First-principles data

Within harmonic transition-state theory on RPBE//rev-vdW-DF2, the reaction SiHCl3* → SiHCl2* + Cl* on Si-terminated NiSi2(111) is found to have a log10 of the site-normalized backward rate constant in s⁻¹ at unit coverages, 300 °C of -1.7 and a log10 of the probability of reaction per surface impingement from the gas at 300 °C of -13.6.
Within harmonic transition-state theory on r2SCAN+rVV10//rev-vdW-DF2, acac loss from adsorbed SiCl3OC(CH3)(CHC(CH3)(O)), giving acac* + SiCl3*, on Ni/Si-terminated NiSi(111) (acac: acetylacetonate) (remark: the same calculation in rev-vdW-DF2 missed its lab check on barriers; only an estimate, as no saddle converged) is found to have a log10 of the site-normalized backward rate constant in s⁻¹ at unit coverages, 300 °C of -6.2 and a log10 of the probability of reaction per surface impingement from the gas at 300 °C of 0.0.
Within harmonic transition-state theory on optB88-vdW//rev-vdW-DF2, the process MoO(NH)Cl2(a) → MoO(HCl)NCl(a) on a β-Mo2N(001) slab terminated by Mo/N (remark: the same calculation in rev-vdW-DF2 missed its lab check on barriers; a bond is so stretched that an adsorbate may be little more than its pieces) is found to have a decadic logarithm of the backward rate coefficient in s⁻¹ at 300 °C of 11.5.
Within harmonic transition-state theory on RPBE//rev-vdW-DF2, the loss of one Cl atom from adsorbed Al(CH3)3Cl to the Ru(0001) surface, leaving Al(CH3)3* and Cl* (remark: the barrier may be far too high, as the path may not begin at the reactant's lowest pose; further bonds break past the saddle) is found to have a log10 of the site-normalized backward rate constant in s⁻¹ at unit coverages, 300 °C of 6.6.
Within harmonic transition-state theory on rev-vdW-DF2, the reaction CNH2* → NH2* + C* on Si-terminated C54-TiSi2(111) (remark: this method missed its lab check on barriers; the surface itself rearranges) is found to have a log10 of the site-normalized backward rate constant in s⁻¹ at unit coverages, 300 °C of -0.5.
the reaction Ti(NH3)Br* → TiBr* + NH3* on N/Ti-terminated TiN(100) was studied in harmonic transition-state theory on r2SCAN+rVV10//rev-vdW-DF2 (remark: the same calculation in rev-vdW-DF2 missed its lab check on barriers; a lower minimum than the products' lies just after the saddle), where its log10 of the site-normalized backward rate constant in s⁻¹ at unit coverages, 300 °C equals 11.2.
Within harmonic transition-state theory on optB88-vdW//rev-vdW-DF2, *CH3NCH2 → *CH2NCH2 + *H on t-WSi2(112) (tetragonal phase, Si-terminated) (remark: the same calculation in rev-vdW-DF2 missed its lab check on barriers) is found to have a log10 of the site-normalized backward rate constant in s⁻¹ at unit coverages, 300 °C of 2.5 and a log10 of the probability of reaction per surface impingement from the gas at 300 °C of 0.0.
the loss of one H atom from adsorbed BHF2 to the Ir(111) surface, leaving BF2* and H* was studied in harmonic transition-state theory on optB88-vdW//rev-vdW-DF2 (remark: the same calculation in rev-vdW-DF2 missed its lab check on barriers; no saddle was found on the path; a reactant or product has no intact minimum), where its log10 of the site-normalized backward rate constant in s⁻¹ at unit coverages, 300 °C equals 4.5.
Within harmonic transition-state theory on rev-vdW-DF2, the conversion of adsorbed Mo(OH)F4 and adsorbed hydrogen into adsorbed MoF4 and adsorbed H2O on Mo(110) (remark: this method missed its lab check on barriers; a lower path, on which other bonds change too, may exist; a lower minimum than the products' lies just after the saddle) is found to have a log10 of the site-normalized backward rate constant in s⁻¹ at unit coverages, 300 °C of 4.8.
the surface step AlH(CH3)2Br* + TiBr3* → Al(CH3)2Br* + TiHBr3* on the aluminum-terminated (110) face of Al3Ti was studied in harmonic transition-state theory on rev-vdW-DF2 (remark: this method missed its lab check on barriers; an adsorbate has partly split; the path may rise further; only an estimate, as no saddle converged; further bonds break past the saddle), where its log10 of the site-normalized backward rate constant in s⁻¹ at unit coverages, 300 °C equals 5.5.
Within harmonic transition-state theory on rev-vdW-DF2, the reaction AlI3* → AlI2* + I* on Al-terminated γ-TiAl(110) (remark: this method missed its lab check on barriers; it probably has a faster way to split; no saddle was found on the path; a reactant or product has no intact minimum) is found to have a log10 of the site-normalized backward rate constant in s⁻¹ at unit coverages, 300 °C of 12.6.
the reaction AlH(CH3)2* → Al(CH3)2* + H* on Al-terminated θ-CuAl2(001) precovered with 2.2 acac per nm² (1.83 nm² cell, acac: acetylacetonate) was studied in harmonic transition-state theory on RPBE//rev-vdW-DF2 (remark: the surface itself rearranges; the layer has a lower arrangement that the search missed; counts from the reactant's rearranged layer), where its log10 of the site-normalized backward rate constant in s⁻¹ at unit coverages, 300 °C equals 13.1.
the reaction Rh(EtCp)(chd)* → Rh(cyclo[CH2CHCHCHCHCH])(EtCp)* + H* on Rh(211) (chd: 1,3-cyclohexadiene) was studied in harmonic transition-state theory on RPBE//rev-vdW-DF2 (remark: a bond is so stretched that an adsorbate may be little more than its pieces; further bonds break past the saddle), where its log10 of the site-normalized backward rate constant in s⁻¹ at unit coverages, 300 °C equals -6.5.
Within harmonic transition-state theory on optB88-vdW//rev-vdW-DF2, CH3N* ⟶ CH2N* + H* at the Si-terminated (011) facet of PtSi (lattice constants b < a < c) (remark: the same calculation in rev-vdW-DF2 missed its lab check on barriers) is found to have a log10 of the site-normalized backward rate constant in s⁻¹ at unit coverages, 300 °C of 4.1.
the reaction SiIOH* → SiOH* + I* on Si-terminated hexagonal MoSi2(10-11) was studied in harmonic transition-state theory on rev-vdW-DF2 (remark: this method missed its lab check on barriers; the surface itself rearranges; the saddle has no imaginary mode on a rigid slab; the barrier may be too low, as DFT didn't follow the whole path), where its log10 of the site-normalized backward rate constant in s⁻¹ at unit coverages, 300 °C equals 5.3.
the reaction SiH4* → SiH3* + H* on Co/Si-terminated CoSi(100) precovered with 20.5 Co per nm² (1.17 nm² cell) was studied in harmonic transition-state theory on r2SCAN+rVV10//rev-vdW-DF2 (remark: the same calculation in rev-vdW-DF2 missed its lab check on clean surfaces' barriers; the energy of spin polarization is rev-vdW-DF2's; an adsorbed state may be short-lived; the barrier may be too low, as DFT didn't follow the whole path; the slab's lower magnetic state isn't used), where its log10 of the site-normalized backward rate constant in s⁻¹ at unit coverages, 300 °C equals 1.5.